DFT results

| crystal | space group | method | result |
|---|---|---|---|
| CaAcPH2 | Cmcm, No. 63 | DFT-r2SCAN | Bader partial charge averaged over Ca sites 1.42 e; Bader partial charge averaged over Ac sites 1.94 e; Bader partial charge averaged over P sites -1.90 e; Bader partial charge averaged over H sites -0.73 e |
| Rb2Hg3I8 | Cm, No. 8 | r2SCAN+rVV10 | Bader partial charge averaged over Rb sites 0.84 e; Bader partial charge averaged over Hg sites 0.42 e; Bader partial charge averaged over I sites -0.37 e |
| Cu3(P2O7)2 | P-1, No. 2 | DFT-r2SCAN | Bader partial charge averaged over Cu sites 1.51 e; Bader partial charge averaged over P sites 3.87 e; Bader partial charge averaged over O sites -1.43 e |
| Zr2TiNi3PdAs4 | Pm, No. 6 | DFT-r2SCAN | Bader partial charge averaged over Zr sites 1.66 e; Bader partial charge averaged over Ti sites 1.39 e; Bader partial charge averaged over Ni sites -0.15 e; Bader partial charge averaged over Pd sites -0.48 e; Bader partial charge averaged over As sites -0.94 e |
| La2RhAgZn4 | Amm2, No. 38 | DFT-r2SCAN | Bader partial charge averaged over La sites 1.38 e; Bader partial charge averaged over Rh sites -1.11 e; Bader partial charge averaged over Ag sites -0.79 e; Bader partial charge averaged over Zn sites -0.21 e |
| HfPd2Au | P4/mmm, No. 123 | DFT-r2SCAN | Bader partial charge averaged over Hf sites 1.84 e; Bader partial charge averaged over Pd sites -0.68 e; Bader partial charge averaged over Au sites -0.48 e |
| Ca2Pd3AgAl4 | P-4m2, No. 115 | DFT-r2SCAN | Bader partial charge averaged over Ca sites 1.43 e; Bader partial charge averaged over Pd sites -2.39 e; Bader partial charge averaged over Ag sites -1.35 e; Bader partial charge averaged over Al sites 1.42 e |
| Ni7Pt5 | Pmmm, No. 47 | DFT-r2SCAN | Bader partial charge averaged over Ni sites 0.31 e; Bader partial charge averaged over Pt sites -0.43 e |
| Y3Ag2In9 | Immm | DFT-r2SCAN | Bader partial charge averaged over Y sites 1.55 e; Bader partial charge averaged over Ag sites -0.61 e; Bader partial charge averaged over In sites -0.38 e |
| Ba3Sr3Pd4 | Amm2 | DFT-r2SCAN | Bader partial charge averaged over Ba sites 1.05 e; Bader partial charge averaged over Sr sites 0.92 e; Bader partial charge averaged over Pd sites -1.48 e |
| UPd2Ge2 | I4/mmm | DFT-r2SCAN | Bader partial charge averaged over U sites 1.61 e; Bader partial charge averaged over Pd sites -0.54 e; Bader partial charge averaged over Ge sites -0.26 e |
| C6H18I6N2Pb | P2_1/c, No. 14 | r2SCAN+rVV10 | Bader partial charge averaged over N sites -1.12 e; Bader partial charge averaged over H sites 0.19 e; Bader partial charge averaged over Pb sites 1.01 e; Bader partial charge averaged over C sites 0.04 e; Bader partial charge averaged over I sites -0.41 e |
| Sr3Co2O6 | C2/c, No. 15 | r2SCAN+U | Bader partial charge averaged over Sr sites 1.58 e; Bader partial charge averaged over Co sites 1.51 e; Bader partial charge averaged over O sites -1.29 e |
| Mg2Zr2GaAl | P-6m2 | DFT-r2SCAN | Bader partial charge averaged over Mg sites 1.49 e; Bader partial charge averaged over Zr sites 0.74 e; Bader partial charge averaged over Ga sites -2.24 e; Bader partial charge averaged over Al sites -2.21 e |
| Cu4SnS4 | P2_1/c, No. 14 | DFT-r2SCAN | Bader partial charge averaged over Cu sites 0.50 e; Bader partial charge averaged over Sn sites 1.47 e; Bader partial charge averaged over S sites -0.87 e |
| PaTe2Cl2 | C2/m, No. 12 | r2SCAN+rVV10 | Bader partial charge averaged over Pa sites 2.15 e; Bader partial charge averaged over Te sites -0.41 e; Bader partial charge averaged over Cl sites -0.66 e |
| Ti8CoAu3 | P4/mmm, No. 123 | DFT-r2SCAN | Bader partial charge averaged over Ti sites 0.76 e; Bader partial charge averaged over Co sites -1.48 e; Bader partial charge averaged over Au sites -1.33 e |
| SbO2(OH) | Fdd2, No. 43 | DFT-r2SCAN | Bader partial charge averaged over Sb sites 3.16 e; Bader partial charge averaged over O sites -1.26 e; Bader partial charge averaged over H sites 0.63 e |
| SrMgIn | P4/nmm | DFT-r2SCAN | Bader partial charge averaged over Sr sites 1.30 e; Bader partial charge averaged over Mg sites 1.24 e; Bader partial charge averaged over In sites -2.55 e |
| ordered Mg0.7Zn0.3 | P6_3mc, No. 186 | DFT-r2SCAN | Bader partial charge averaged over Mg sites 1.08 e; Bader partial charge averaged over Zn sites -2.53 e |
| HfZr2Ni4Ge4 | Immm | DFT-r2SCAN | Bader partial charge averaged over Hf sites 1.59 e; Bader partial charge averaged over Zr sites 1.62 e; Bader partial charge averaged over Ni sites -0.42 e; Bader partial charge averaged over Ge sites -0.79 e |
| C3H3N3O2 | P2_1/c, No. 14 | r2SCAN+rVV10 | Bader partial charge averaged over C sites 0.81 e; Bader partial charge averaged over H sites 0.31 e; Bader partial charge averaged over O sites -0.51 e; Bader partial charge averaged over N sites -0.78 e |
| C8H3ClN4S4 | P2_1/c, No. 14 | r2SCAN+rVV10 | Bader partial charge averaged over C sites 0.12 e; Bader partial charge averaged over H sites 0.18 e; Bader partial charge averaged over N sites -0.65 e; Bader partial charge averaged over S sites 0.32 e; Bader partial charge averaged over Cl sites -0.18 e |
| Sr2NbN3 | C2/c, No. 15 | DFT-r2SCAN | Bader partial charge averaged over Sr sites 1.45 e; Bader partial charge averaged over Nb sites 2.34 e; Bader partial charge averaged over N sites -1.75 e |
| K2PdU3O12 | R-3m, No. 166 | DFT-r2SCAN | Bader partial charge averaged over K sites 0.93 e; Bader partial charge averaged over Pd sites 1.63 e; Bader partial charge averaged over U sites 3.02 e; Bader partial charge averaged over O sites -1.05 e |
| LuTaO4 | I41/a | DFT-r2SCAN | Bader partial charge averaged over Lu sites 2.28 e; Bader partial charge averaged over Ta sites 2.94 e; Bader partial charge averaged over O sites -1.31 e |
| Zr3Pd2Pt | P2_1/m, No. 11 | DFT-r2SCAN | Bader partial charge averaged over Zr sites 1.67 e; Bader partial charge averaged over Pd sites -1.50 e; Bader partial charge averaged over Pt sites -2.00 e |
| ordered Sr0.5Ca0.5MgSi | P-3m1, No. 164 | DFT-r2SCAN | Bader partial charge averaged over Sr sites 1.37 e; Bader partial charge averaged over Ca sites 1.29 e; Bader partial charge averaged over Mg sites 1.44 e; Bader partial charge averaged over Si sites -2.77 e |
| C16H14Cu2I2S2 | P-1 | r2SCAN+rVV10 | Bader partial charge averaged over Cu sites 0.40 e; Bader partial charge averaged over C sites -0.06 e; Bader partial charge averaged over H sites 0.07 e; Bader partial charge averaged over S sites 0.06 e; Bader partial charge averaged over I sites -0.43 e |
| Sc3OsZn2 | Cmmm, No. 65 | DFT-r2SCAN | Bader partial charge averaged over Sc sites 1.50 e; Bader partial charge averaged over Os sites -2.23 e; Bader partial charge averaged over Zn sites -1.14 e |
| ScMg2Pd2Ga | Pmc2_1, No. 26 | DFT-r2SCAN | Bader partial charge averaged over Sc sites 1.61 e; Bader partial charge averaged over Mg sites 1.50 e; Bader partial charge averaged over Pd sites -2.23 e; Bader partial charge averaged over Ga sites -0.15 e |
| BaLa2Ag2In2 | R-3m, No. 166 | DFT-r2SCAN | Bader partial charge averaged over Ba sites 1.26 e; Bader partial charge averaged over La sites 1.12 e; Bader partial charge averaged over Ag sites -0.85 e; Bader partial charge averaged over In sites -0.90 e |